First-principles data

| Crystal | Symmetry | System | Theory | Remark | Result |
|---|---|---|---|---|---|
| In2GaAlP4 (indium gallium aluminum phosphide) | Pmm2 | - | DFT-PBEsol | without LO-TO splitting | highest-frequency Γ mode without LO–TO splitting 412 cm^-1 |
| ZrGeO4 | I-4m2 | +3% biaxial strain in the (110) plane, other dimensions held | DFT (r2SCAN) | - | energy relative to the unstrained structure 25.39 meV per atom; avg. in-plane stress (+ = tension) 10.87 GPa |